ωB97X-D3(BJ) run on gaseous SnCl4(thf), name: tetrachloro(tetrahydrofuran)tin finished: largest ∠Cl–Sn–O = 179 deg